- wurtzite-structure ZnO with 8.33% of its cation sites occupied by Ca, (0001) film, εxx = εyy = 0%, single SQS cell (Zn44Ca4O48), single ferroelectric domain: DFT (PBEsol) (remark: not checked against measurements) elastic constant C11 191 GPa, elastic constant C12 119 GPa, elastic constant C13 107 GPa, elastic constant C33 184 GPa, elastic constant C44 35 GPa
- wurtzite-structure AlN with 6.25% cation-site occupancy by hafnium and 2.08% charge-compensating metal-site vacancies, (0001) film, εxx = εyy = 0%, single SQS cell (Al44Hf3N48), single ferroelectric domain: DFT (PBEsol) (remark: not checked against measurements) elastic constant C11 343 GPa, elastic constant C12 135 GPa, elastic constant C13 109 GPa, elastic constant C33 298 GPa, elastic constant C44 101 GPa
- HfO2 (polar orthorhombic Pca2₁) doped with Gd on 12.5% of the cation sublattice and charge-balanced by vacancies on 3.12% of O sites, Hf28Gd4O62 SQS (one configuration), (001) film, in-plane strain 0% biaxial, single domain, long axis labelled 1, polarization axis labelled 3 with its sense taken from the fluorite parent: r2SCAN+rVV10 (remark: not checked against measurements) elastic constant C11 342 GPa, elastic constant C22 379 GPa, elastic constant C33 382 GPa, elastic constant C23 133 GPa, elastic constant C13 117 GPa, elastic constant C12 149 GPa
- wurtzite ZnO with Se on 2.08% of the anion sites, stress-free, Zn48O47Se cell, single domain: hybrid DFT (HSE06) (remark: not checked against measurements) elastic constant C11 208 GPa, elastic constant C12 118 GPa, elastic constant C13 102 GPa, elastic constant C33 215 GPa, elastic constant C44 42 GPa
- ZrO2 (polar orthorhombic Pca2₁) doped with Ba on 3.12% of the cation sublattice and charge-balanced by vacancies on 1.56% of O sites, Zr31BaO63 SQS (one configuration), (001) film, in-plane strain -1% biaxial, single domain, long axis labelled 1, polarization axis labelled 3 with its sense taken from the fluorite parent: DFT (r2SCAN) (remark: not checked against measurements) elastic constant C11 376 GPa, elastic constant C22 354 GPa, elastic constant C33 368 GPa, elastic constant C23 124 GPa, elastic constant C13 112 GPa, elastic constant C12 150 GPa
- wurtzite AlN with In on 8.33% of the cation sites, (0001) film at -1% biaxial strain, one quasi-random Al44In4N48 cell, single domain: r2SCAN+rVV10 (remark: not checked against measurements) elastic constant C11 404 GPa, elastic constant C12 152 GPa, elastic constant C13 109 GPa, elastic constant C33 400 GPa, elastic constant C44 109 GPa
- ZrO2 (polar orthorhombic Pca2₁) doped with Zn on 3.12% of the cation sublattice and charge-balanced by vacancies on 1.56% of O sites, Zr31ZnO63 SQS (one configuration), (111) film, in-plane strain -2% biaxial, single domain, long axis labelled 1, polarization axis labelled 3 with its sense taken from the fluorite parent: r2SCAN+rVV10 (remark: not checked against measurements) elastic constant C11 397 GPa, elastic constant C22 380 GPa, elastic constant C33 364 GPa, elastic constant C23 127 GPa, elastic constant C13 126 GPa, elastic constant C12 163 GPa
- wurtzite Al0.75Sc0.25N with B on 4.17% of the cation sites, stress-free, one quasi-random Al34Sc12B2N48 cell, single domain: DFT (PBEsol) (remark: not checked against measurements) elastic constant C11 315 GPa, elastic constant C12 149 GPa, elastic constant C13 131 GPa, elastic constant C33 226 GPa, elastic constant C44 101 GPa
- wurtzite-structure ZnO with 16.7% of its cation sites occupied by Cd, 0 GPa, Zn40Cd8O48 quasirandom supercell, single configuration, one polar domain: r2SCAN+rVV10 (remark: not checked against measurements) elastic constant C11 194 GPa, elastic constant C12 128 GPa, elastic constant C13 115 GPa, elastic constant C33 196 GPa, elastic constant C44 32 GPa
- Hf0.5Zr0.5O2 (polar orthorhombic Pca2₁) doped with Y on 6.25% of the cation sublattice and charge-balanced by vacancies on 1.56% of O sites, Hf15Zr15Y2O63 SQS (one configuration), (111) film, in-plane strain +2% biaxial, single domain, long axis labelled 1, polarization axis labelled 3 with its sense taken from the fluorite parent: DFT (PBEsol) (remark: not checked against measurements) elastic constant C11 293 GPa, elastic constant C22 355 GPa, elastic constant C33 355 GPa, elastic constant C23 111 GPa, elastic constant C13 85 GPa, elastic constant C12 108 GPa
- wurtzite-structure GaN with 8.33% of its cation sites occupied by B, 0 GPa, Ga44B4N48 quasirandom supercell, single configuration, one polar domain: DFT (r2SCAN) (remark: not checked against measurements) elastic constant C11 381 GPa, elastic constant C12 136 GPa, elastic constant C13 100 GPa, elastic constant C33 410 GPa, elastic constant C44 105 GPa
- cation-codoped polar orthorhombic Hf0.5Zr0.5O2 containing In (3.12% of cation sites) and Ta (3.12% of cation sites), σ = 0, Hf15Zr15InTaO64 SQS (one configuration), monodomain, direction 1 = longest axis, direction 3 = +P defined from the fluorite structure: r2SCAN+rVV10 (remark: not checked against measurements) elastic constant C11 383 GPa, elastic constant C22 400 GPa, elastic constant C33 387 GPa, elastic constant C23 130 GPa, elastic constant C13 112 GPa, elastic constant C12 149 GPa
- HfO2 (polar orthorhombic Pca2₁) doped with Sr on 3.12% of the cation sublattice and charge-balanced by vacancies on 1.56% of O sites, Hf31SrO63 SQS (one configuration), (111) film, in-plane strain 0% biaxial, single domain, long axis labelled 1, polarization axis labelled 3 with its sense taken from the fluorite parent: r2SCAN+rVV10 (remark: not checked against measurements) elastic constant C11 390 GPa, elastic constant C22 390 GPa, elastic constant C33 387 GPa, elastic constant C23 126 GPa, elastic constant C13 116 GPa, elastic constant C12 149 GPa
- wurtzite AlN with Ca on 8.33% of the cation sites and Zr on 8.33% of the cation sites, (0001) film at +3% biaxial strain, one quasi-random Al40Ca4Zr4N48 cell, single domain: r2SCAN+rVV10 (remark: not checked against measurements) elastic constant C11 290 GPa, elastic constant C12 109 GPa, elastic constant C13 110 GPa, elastic constant C33 220 GPa, elastic constant C44 113 GPa
- wurtzite Al0.75Sc0.25N with Zn on 8.33% of the cation sites and Zr on 8.33% of the cation sites, stress-free, one quasi-random Al28Sc12Zr4Zn4N48 cell, single domain: DFT (LDA) (remark: not checked against measurements) elastic constant C11 295 GPa, elastic constant C12 156 GPa, elastic constant C13 140 GPa, elastic constant C33 184 GPa, elastic constant C44 92 GPa
- Hf0.5Zr0.5O2, polar orthorhombic phase (Pca21), Hf16Zr16O64 SQS (one configuration), (011) film, in-plane strain -2% biaxial, single domain, long axis labelled 1, polarization axis labelled 3 with its sense taken from the fluorite parent: DFT (PBEsol) (remark: not checked against measurements) elastic constant C11 434 GPa, elastic constant C22 419 GPa, elastic constant C33 392 GPa, elastic constant C23 144 GPa, elastic constant C13 141 GPa, elastic constant C12 182 GPa
- wurtzite GaN with Y on 8.33% of the cation sites, (0001) film at -2% biaxial strain, one quasi-random Ga44Y4N48 cell, single domain: r2SCAN+rVV10 (remark: not checked against measurements) elastic constant C11 347 GPa, elastic constant C12 160 GPa, elastic constant C13 121 GPa, elastic constant C33 370 GPa, elastic constant C44 79 GPa
- wurtzite GaN with La on 8.33% of the cation sites, stress-free, one quasi-random Ga44La4N48 cell, single domain: DFT (r2SCAN) (remark: not checked against measurements) elastic constant C11 302 GPa, elastic constant C12 127 GPa, elastic constant C13 101 GPa, elastic constant C33 332 GPa, elastic constant C44 80 GPa
- polar orthorhombic (space group No. 29) Hf0.5Zr0.5O2 co-substituted with La (12.5% of cation sites) and Ge (6.25% of cation sites) plus compensating O-site vacancies (3.12% of O sites), σ = 0, Hf13Zr13La4Ge2O62 SQS (one configuration), monodomain, direction 1 = longest axis, direction 3 = +P defined from the fluorite structure: r2SCAN+rVV10 (remark: not checked against measurements) elastic constant C11 294 GPa, elastic constant C22 342 GPa, elastic constant C33 332 GPa, elastic constant C23 124 GPa, elastic constant C13 98 GPa, elastic constant C12 127 GPa
- ZrO2 (polar orthorhombic Pca2₁) doped with Sc on 6.25% of the cation sublattice and charge-balanced by vacancies on 1.56% of O sites, σ = 0, Zr30Sc2O63 SQS (one configuration), monodomain, direction 1 = longest axis, direction 3 = +P defined from the fluorite structure: r2SCAN+rVV10 (remark: not checked against measurements) elastic constant C11 363 GPa, elastic constant C22 380 GPa, elastic constant C33 379 GPa, elastic constant C23 127 GPa, elastic constant C13 111 GPa, elastic constant C12 145 GPa
- O-doped wurtzite Ga0.75Sc0.25N with O on 6.25% of anion sites and charge-compensating vacancies on 2.08% of cation sites, 0 GPa, Ga35Sc12N45O3 quasirandom supercell, single configuration, one polar domain: DFT (r2SCAN) (remark: not checked against measurements) elastic constant C11 284 GPa, elastic constant C12 130 GPa, elastic constant C13 113 GPa, elastic constant C33 252 GPa, elastic constant C44 76 GPa
- HfO2 (polar orthorhombic Pca2₁) doped with Y on 12.5% of the cation sublattice and charge-balanced by vacancies on 3.12% of O sites, Hf28Y4O62 SQS (one configuration), (001) film, in-plane strain 0% biaxial, single domain, long axis labelled 1, polarization axis labelled 3 with its sense taken from the fluorite parent: DFT (r2SCAN) (remark: not checked against measurements) elastic constant C11 343 GPa, elastic constant C22 381 GPa, elastic constant C33 388 GPa, elastic constant C23 131 GPa, elastic constant C13 111 GPa, elastic constant C12 140 GPa
- wurtzite GaN with In on 25% of the cation sites, stress-free, one quasi-random Ga36In12N48 cell, single domain: DFT (PBEsol) (remark: not checked against measurements) elastic constant C11 301 GPa, elastic constant C12 122 GPa, elastic constant C13 94 GPa, elastic constant C33 327 GPa, elastic constant C44 77 GPa
- cation-codoped polar orthorhombic HfO2 containing Mg (6.25% of cation sites) and Ta (12.5% of cation sites), σ = 0, Hf26Ta4Mg2O64 SQS (one configuration), monodomain, direction 1 = longest axis, direction 3 = +P defined from the fluorite structure: hybrid DFT (HSE06) (remark: not checked against measurements) elastic constant C11 321 GPa, elastic constant C22 402 GPa, elastic constant C33 396 GPa, elastic constant C23 124 GPa, elastic constant C13 81 GPa, elastic constant C12 122 GPa
- wurtzite-structure GaN with 16.7% of its cation sites occupied by La, (0001) film, εxx = εyy = +3%, single SQS cell (Ga40La8N48), single ferroelectric domain: DFT (LDA) (remark: not checked against measurements) elastic constant C11 229 GPa, elastic constant C12 95 GPa, elastic constant C13 93 GPa, elastic constant C33 261 GPa, elastic constant C44 72 GPa
- wurtzite-structure AlN with 16.7% of its cation sites occupied by Gd, (0001) film, εxx = εyy = +3%, single SQS cell (Al40Gd8N48), single ferroelectric domain: DFT (LDA) (remark: not checked against measurements) elastic constant C11 274 GPa, elastic constant C12 110 GPa, elastic constant C13 113 GPa, elastic constant C33 237 GPa, elastic constant C44 102 GPa
- HfO2, polar orthorhombic Pca21 structure, O sublattice 4.69% vacant with no charge compensation, unstressed Hf32O61 supercell, single-domain, long axis labelled 1, positive 3 along the polarization relative to the fluorite parent phase: DFT (r2SCAN) (remark: not checked against measurements) elastic constant C11 383 GPa, elastic constant C22 393 GPa, elastic constant C33 364 GPa, elastic constant C23 122 GPa, elastic constant C13 108 GPa, elastic constant C12 145 GPa
- Ti-doped polar orthorhombic Hf0.5Zr0.5O2 (Pca2₁) with Ti on 6.25% of cation sites, Hf15Zr15Ti2O64 SQS (one configuration), (111) film, in-plane strain -2% biaxial, single domain, long axis labelled 1, polarization axis labelled 3 with its sense taken from the fluorite parent: DFT (PBEsol) (remark: not checked against measurements) elastic constant C11 415 GPa, elastic constant C22 396 GPa, elastic constant C33 373 GPa, elastic constant C23 134 GPa, elastic constant C13 130 GPa, elastic constant C12 173 GPa
- wurtzite-structure ZnO with 8.33% cation-site occupancy by lanthanum and 4.17% charge-compensating metal-site vacancies, 0 GPa, Zn42La4O48 quasirandom supercell, single configuration, one polar domain: r2SCAN+rVV10 (remark: not checked against measurements) elastic constant C11 177 GPa, elastic constant C12 110 GPa, elastic constant C13 98 GPa, elastic constant C33 195 GPa, elastic constant C44 30 GPa
- wz-AlN containing Mg and Zr at overall cation-site fractions of 25% and 25%, with the dopants filling consecutive (0001) cation layers in turn, no external stress, supercell composition Al24Mg12Zr12N48, one polar domain: DFT (r2SCAN) (remark: not checked against measurements) elastic constant C11 269 GPa, elastic constant C12 108 GPa, elastic constant C13 115 GPa, elastic constant C33 236 GPa, elastic constant C44 61 GPa
- wurtzite-structure AlN with 6.25% cation-site occupancy by zirconium and 2.08% charge-compensating metal-site vacancies, (0001) film, εxx = εyy = -2%, single SQS cell (Al44Zr3N48), single ferroelectric domain: DFT (LDA) (remark: not checked against measurements) elastic constant C11 387 GPa, elastic constant C12 172 GPa, elastic constant C13 122 GPa, elastic constant C33 342 GPa, elastic constant C44 97 GPa
- GaN (wurtzite), (0001) film with εxx = εyy = +2% in the film plane, single domain: DFT (PBEsol) (remark: not checked against measurements) elastic constant C11 310 GPa, elastic constant C12 98 GPa, elastic constant C13 84 GPa, elastic constant C33 343 GPa, elastic constant C44 94 GPa